First-principles data

GGA-PBEsol run on SmHf2Rh3 (space group P4/mmm) (remark: 4f moments left out) finished: net spin moment = 0.00 μ_B/atom
r2SCAN+rVV10 run on HfNbB4 (space group Immm) finished: incompressibility = 279 GPa
r²SCAN run on Hf7RhPd16Sn8 (space group #225) finished: crystallographic density Dx = 11.91 g cm⁻³, signed distance to the hull of all other phases (positive above) = 96 meV per atom, cohesion energy = 5.09 eV atom⁻¹, density of states at the Fermi level = 0.37 per eV per atom
r²SCAN run on theta-CuAl2 finished: {001} Wulff area fraction = 0.0 %
r2SCAN+rVV10 run on (001)-oriented stannite Ag2CdGeSe4 surface (space group #121) finished: E_vac − E_CBM (semilocal DFT) = 4.84 eV, semilocal ionization energy = 5.11 eV
r2SCAN+U run on (201)-oriented brannerite-type CoV2O6 surface finished: ΔE_H* (anion site) = -0.91 eV
r²SCAN run on Ag16Cd8IrSi7O32 (space group #1) finished: G-modulus = 14 GPa, Young's modulus = 39 GPa
r²SCAN run on KLiMgTe2 (space group #156) finished: mean atomic volume = 31.6 Å^3/atom
r2SCAN+rVV10 run on Zr2Pd (space group #227) finished: crystallographic density Dx = 7.88 g cm⁻³, signed distance to the hull of all other phases (positive above) = 80 meV per atom, cohesion energy = 5.88 eV atom⁻¹, density of states at the Fermi level = 1.23 per eV per atom; vs measured: Zr2Pd (amorphous): density = 7.97 g/cm³ (melt-spun metallic glass, nominal composition)
r²SCAN run on Ca6Pd5 (space group #12) finished: net spin moment = 0.00 μ_B/atom
HSE run on Ba5Bi3O (space group #140) finished: calculated bandgap = 0.44 eV
r2SCAN+rVV10 run on CsGaS2-mC16 (space group C2/c) finished: energy separation to the next conduction band at the CBM = 0.80 eV, closest approach in energy of the top valence band to the next lower band around the VBM = 0.10 eV, lowest hole effective mass in any crystal direction = 1.70 m0, hole effective mass in the heaviest direction = 23.66 m0, magnitude of the exchange splitting of the valence band edge = 0.00 eV, vertical energy spacing from the valence band edge to the next band below = 0.23 eV
py-sc-fermi, on r2SCAN's energies with HSE06's band edges run on SrZnB2O5 (space group #5) (remark: or less) finished: log₁₀(p/cm⁻³) at 700 K = 4.9
r²SCAN run on Cu3Ir3S8 (space group R-3m) finished: mean atomic volume = 17.0 Å^3/atom
RPBE run on (211)-oriented SmPt3S4 surface (space group #223) finished: carbon adsorption energy calculated with the RPBE functional = 3.09 eV
r2SCAN+rVV10 run on (112)-oriented Ca3MoO6 surface (space group #14) finished: E_surf = 1.21 J m⁻²